formula; symmetry; system; theory; result
(001)-oriented TlTaSe₃ surface; Pnma; t_film = 7.4 Å; r2SCAN+D3(BJ)-ATM; calculated minimum direct band gap 0.897 eV
KLi2AcBi2; P-3m1; (11-20) surface, 7.3 Å film; GGA-PBEsol; ionization potential 3.47 eV